DFT results

With r²SCAN, we obtain for neutral V_N (next to 3 Cr and 3 W) in CrMoW₂N₄ (P-6m2, hexagonal) (periodic cell with 32 atoms) a density of states within about 0.4 eV of the Fermi energy of 0.432 states/eV per atom. With GGA-PBEsol, we obtain for neutral Hᵢ in FeZr (Pm-3m, cubic) (periodic cell with 32 atoms) a density of states within about 0.4 eV of the Fermi energy of 0.654 states/eV per atom, a spin polarisation near the Fermi level of 1.01 % and a maximum site-projected spin moment of 0.500 μB. Calculations on neutral V_Cu in CuHfSc (I4mm, tetragonal) (periodic cell with 27 atoms) with r²SCAN yield a density of states within about 0.4 eV of the Fermi energy of 1.144 states/eV per atom. Calculations on Hf substituting for Ta in TiTaMo2 (P4/mmm) (1 in 8) with r2SCAN+SOC yield a density of states within about 0.4 eV of the Fermi energy of 1.214 states/eV per atom.